First-principles data

compound, system, functional, remark, result
amorphous ternary oxide containing indium and gallium in a mole ratio of 1 to 5, "O atom (bonded to 1 In and 2 Ga at 1.84 to 2.17 Å), defect-free quenched configuration #1", r2SCAN with semicore states, such values missed their lab check; a learned potential made the glass, ¹⁷O quadrupolar coupling constant C_Q 5.64 MHz
a-In–Ga–Zn–O with cation ratio In:Ga:Zn = 1:3:2, "O atom (bonded to 2 Ga and 1 Zn; 3.37 Å from the defect) at interstitial H (charge -1; as H on metal; nearest metals Zn at 1.7 Å, Zn at 1.7 Å, Ga at 2.8 Å, Ga at 3.0 Å and Ga at 3.4 Å)", LAK on r2SCAN geometries, such values missed their lab check; a learned potential made the glass; usually not the lowest form at this charge, ¹⁷O quadrupolar coupling constant C_Q 5.85 MHz
a-In–Ga–Zn–O with cation ratio In:Ga:Zn = 4:2:3, "O atom (bonded to 2 In and 1 Ga; 2.89 Å from the defect) at an O vacancy (charge +2; the missing O was bonded to 3 In; nearest metals In at 2.3 Å, In at 2.4 Å, In at 2.7 Å, Ga at 3.0 Å and Zn at 3.1 Å)", r2SCAN meta-GGA, such values missed their lab check; a learned potential made the glass; includes a lasting rearrangement of the glass, ¹⁷O quadrupolar coupling constant C_Q 6.35 MHz; quadrupole asymmetry parameter η 0.46
amorphous In-Ga-Zn oxide (In:Ga:Zn = 2:1:1), "O atom (bonded to 1 In, 1 Ga and 1 Zn; 2.52 Å from the defect) at interstitial H (charge -1; as a hydroxyl; nearest metals Ga at 2.3 Å, Zn at 2.5 Å, In at 2.7 Å, In at 2.8 Å and Zn at 2.8 Å)", HSE06 on r2SCAN geometries, "such values missed their lab check; a learned potential made the glass; it may ionize in a larger cell; metals trap two of the electrons, and in HSE06 such forms are almost never as stable as charge +1; includes a lasting rearrangement of the glass", ¹⁷O quadrupolar coupling constant C_Q 4.66 MHz